Within HSE06 on r2SCAN geometries, an O atom (bonded to 1 In and 2 Ga at 1.85 to 2.11 Å) (the higher in coupling of 2 such) in a-In-Ga-O (cation ratio In:Ga = 1:5) (melt-quench model no. 2, without defects) (remark: such values missed their lab check; a learned potential made the glass) is found to have an oxygen-17 quadrupolar coupling C_Q of 5.38 MHz.